Calculations on AgFeMo2O8 in C2/c with r2SCAN+rVV10 yield a bulk modulus B0 of 38 GPa.